First-principles data

[r2SCAN+rVV10] wurtzite Al0.67Sc0.33N doped with 16.7% Ga on the cation sites, (0001) film at 0% biaxial strain, one quasi-random Al24Sc16Ga8N48 cell, uniform polarization reversal through the layered hexagonal structure (remark: not checked against measurements): transition-state energy for polarization switching, relative to the initial polar state = 266.5 meV per formula unit, energy of the switched state relative to the initial state, with the dopant sites unchanged = 2.0 meV per formula unit
[r²SCAN] germanium-doped Hf0.5Zr0.5O2 in the polar Pca2_1 phase, Ge on 6.25% of cation sites, (001) film at -1% biaxial strain, one quasi-random Hf15Zr15Ge2O64 cell, uniform polarization reversal with oxygen crossing the cation planes, through Pbcm (remark: not checked against measurements): transition-state energy for polarization switching, relative to the initial polar state = 168.5 meV per formula unit, energy of the switched state relative to the initial state, with the dopant sites unchanged = 1.1 meV per formula unit, ½ΔP on switching, c-axis component = 77.2 μC/cm2
[HSE06 on r2SCAN+rVV10 geometries] wurtzite GaN doped with 8.33% Sc on the cation sites, (0001) film at +2% biaxial strain, one quasi-random Ga44Sc4N48 cell, lowest unconstrained path found for polarization reversal in 48 formula units (remark: not checked against measurements): transition-state energy for polarization switching, relative to the initial polar state = 95.1 meV per formula unit
[PBEsol] wurtzite Ga0.75Sc0.25N doped with 2.08% Gd on the cation sites, stress-free, one quasi-random Ga35Sc12GdN48 cell, uniform polarization reversal through the layered hexagonal structure (remark: not checked against measurements): transition-state energy for polarization switching, relative to the initial polar state = 240.2 meV per formula unit, energy of the switched state relative to the initial state, with the dopant sites unchanged = 4.3 meV per formula unit
[PBEsol] wurtzite GaN doped with 16.7% Lu on the cation sites, (0001) film at -1% biaxial strain, one quasi-random Ga40Lu8N48 cell, lowest unconstrained path found for polarization reversal in 48 formula units (remark: not checked against measurements): transition-state energy for polarization switching, relative to the initial polar state = 97.4 meV per formula unit
[r²SCAN] polar orthorhombic (Pca21) ZrO2 with Gd on 6.25% of the cation sites and compensating vacancies on 1.56% of the O sites, stress-free, one quasi-random Zr30Gd2O63 cell, uniform polarization reversal with the polar and spacer layers swapping roles (remark: not checked against measurements): transition-state energy for polarization switching, relative to the initial polar state = 20.5 meV per formula unit, energy of the switched state relative to the initial state, with the dopant sites unchanged = 5.1 meV per formula unit, ½ΔP on switching, c-axis component = 45.9 μC/cm2
[r²SCAN] wurtzite AlN with 6.25% Zn on the cation sublattice compensated by V_N on 2.08% of N sites, stress-free, one quasi-random Al45Zn3N47 cell, lowest unconstrained path found for polarization reversal in 48 formula units (remark: not checked against measurements): transition-state energy for polarization switching, relative to the initial polar state = 80.0 meV per formula unit
[HSE06 on r2SCAN+rVV10 geometries] polar orthorhombic HfO2 whose cation sites are 3.12% La and 3.12% Sc, with 1.56% of the O sites vacant to compensate, stress-free, one quasi-random Hf30LaScO63 cell, lowest unconstrained path found for polarization reversal in 32 formula units (remark: not checked against measurements): transition-state energy for polarization switching, relative to the initial polar state = 59.9 meV per formula unit
[r²SCAN] wurtzite AlN with Ge on 12.5% of the cation sites and compensating vacancies on 4.17% of the cation sites, stress-free, one quasi-random Al40Ge6N48 cell, uniform polarization reversal through the layered hexagonal structure (remark: not checked against measurements): transition-state energy for polarization switching, relative to the initial polar state = 236.9 meV per formula unit, energy of the switched state relative to the initial state, with the dopant sites unchanged = 9.8 meV per formula unit, ½ΔP on switching, c-axis component = 134.7 μC/cm2
[r²SCAN] polar orthorhombic Hf0.5Zr0.5O2 whose cation sites are 6.25% Gd and 3.12% Ge, with 1.56% of the O sites vacant to compensate, stress-free, one quasi-random Zr15Hf14Gd2GeO63 cell, uniform polarization reversal with the polar and spacer layers swapping roles (remark: not checked against measurements): transition-state energy for polarization switching, relative to the initial polar state = 36.4 meV per formula unit, energy of the switched state relative to the initial state, with the dopant sites unchanged = 22.4 meV per formula unit, ½ΔP on switching, c-axis component = 44.0 μC/cm2
[PBEsol] polar orthorhombic ZrO2 (space group 29) with cation-site In at 12.5% and compensating O vacancies on 3.12% of the O sublattice, stress-free, one quasi-random Zr28In4O62 cell, uniform polarization reversal with the polar and spacer layers swapping roles (remark: not checked against measurements): transition-state energy for polarization switching, relative to the initial polar state = 41.3 meV per formula unit, energy of the switched state relative to the initial state, with the dopant sites unchanged = 26.4 meV per formula unit, ½ΔP on switching, c-axis component = 44.0 μC/cm2
[LDA] Zn,O-codoped wurtzite Al0.75Sc0.25N with 4.17% of the cation sites occupied by Zn and 4.17% of the anion sites by O, stress-free, one quasi-random Al34Sc12Zn2N46O2 cell, uniform polarization reversal through the layered hexagonal structure (remark: not checked against measurements): transition-state energy for polarization switching, relative to the initial polar state = 93.8 meV per formula unit, energy of the switched state relative to the initial state, with the dopant sites unchanged = 9.1 meV per formula unit